a free-standing (001) film of 6 cation layers cut from monoclinic (P21/c) Hf0.5Zr0.5O2, Hf and Zr in alternate planes, 2×1 cell, bare, doped with 1 N for O and 1 F for O per 53 Å² cell, dopants in the second cation layer at the face with the lower vacuum level before doping / r2SCAN on r2SCAN+rVV10 geometries (remark: not checked against measurements) / E_sol, N from HF and NH₃, H₂O given off: 1.838 eV per N / Δ(ΔE_vac) on doping (higher minus lower vacuum-level face of the undoped film): 0.39 eV